{"formula": "tetragonal Nb3WMo4", "sg": "P4/mmm", "case": "Ta_Mo defect (8-fold site), 12.5% Ta-doped", "xc": "HSE12s", "DOS within ~0.4 eV of E_F [states/eV per atom]": 0.525}
{"formula": "rhombohedral La2RuAlO6", "sg": "R-3", "xc": "r2SCAN+D3(BJ)-ATM", "magnetic moment per atom [μB per atom]": 0.10}
{"formula": "monoclinic HfZrTiS3Se3", "sg": "Cm", "xc": "PET-MAD-S 1.6 (machine-learned potential)", "remark": "doubtful: it includes the strain energy of another functional's geometry", "formation energy per atom [eV/atom]": -1.59}
{"formula": "trigonal Ti3CrAl2C2", "sg": "P3m1", "xc": "r²SCAN", "unit-cell edge length a [angstrom]": 2.996, "c-axis lattice parameter [angstrom]": 13.41}
{"formula": "CaCd3O4", "sg": "P4/mmm", "case": "Sb substituting for Cd (site 2 of 2), 16.7% Sb", "xc": "r²SCAN", "unit-cell edge length a [angstrom]": 3.442, "c-axis lattice parameter [angstrom]": 9.434, "average bond length at the dopant site (6 nearest neighbors) [angstrom]": 2.381, "ΔV/V (per-atom volumes) [%]": 4.752}
{"formula": "orthorhombic Cd3ZnO4", "sg": "Cmmm", "case": "neutral V_Cd defect (site 2 of 2), pure-element reservoirs, 32-atom supercell", "xc": "LDA", "remark": "doubtful: it includes the strain energy of another functional's geometry", "E_f [eV]": 4.49}
{"formula": "(100) tetragonal SrZn2AlSi surface", "sg": "I4mm", "case": "film thickness 10.6 Å", "xc": "PBEsol", "electron work function [eV]": 3.60}
{"formula": "CoPt2Ni", "sg": "P4/mmm", "xc": "PBEsol", "DOS within ~0.2 eV of E_F [states/eV per atom]": 1.179, "average Fermi velocity [10⁵ m/s]": 3.406, "spin polarization near E_F [%]": -43.91, "maximum spin magnetic moment on a single atom [Bohr magnetons]": 1.874}
{"formula": "(100) tetragonal Sr2Pd2Ag surface", "sg": "P4/mbm", "case": "film thickness 14.8 Å", "xc": "r²SCAN", "electron work function [eV]": 2.32}
{"formula": "β-As2Te3", "sg": "R-3m", "case": "Pd substituting for Te (3-fold site), 1 in 21", "xc": "SOGGA", "computed energy separation between the highest filled and lowest empty states [eV]": 0.000}
{"formula": "triclinic AuAsS4", "sg": "P-1", "case": "Bi_S defect (site 1 of 4), substituted fraction x = 1/24", "xc": "r2SCAN+D3(BJ)", "unit-cell edge length a [angstrom]": 5.798, "b [angstrom]": 6.940, "c-axis lattice parameter [angstrom]": 8.203, "average bond length at the dopant site (2 nearest neighbors) [angstrom]": 2.802, "ΔV/V (per-atom volumes) [%]": -1.054}
{"formula": "orthorhombic Y2S2Se", "sg": "Immm", "xc": "HSE06", "computed band gap E_g [eV]": 2.79}
{"formula": "CaZrNi2Sb2", "sg": "R3m", "case": "(11-20) surface, 6.5 Å film", "xc": "LDA", "remark": "doubtful: the gap is so narrow that the bands may be crossed or inverted", "computed band gap E_g [eV]": 0.11}
{"formula": "(001) orthorhombic ScGe2 surface", "sg": "Cmcm", "case": "film thickness 3.8 Å", "xc": "BEEF-vdW", "remark": "doubtful: it includes the strain energy of another functional's geometry", "γ_surf [J/m2]": 0.89}
{"formula": "tetragonal ScCu6Si2", "sg": "P4/mmm", "case": "Lu_Sc defect, substituted fraction x = 1/4", "xc": "r²SCAN", "unit-cell edge length a [angstrom]": 3.873, "c-axis lattice parameter [angstrom]": 7.966, "average bond length at the dopant site (16 nearest neighbors) [angstrom]": 3.041, "ΔV/V (per-atom volumes) [%]": 0.812}
{"formula": "orthorhombic TaAs", "sg": "Cmcm", "xc": "r²SCAN", "DOS within ~0.4 eV of E_F [states/eV per atom]": 0.446}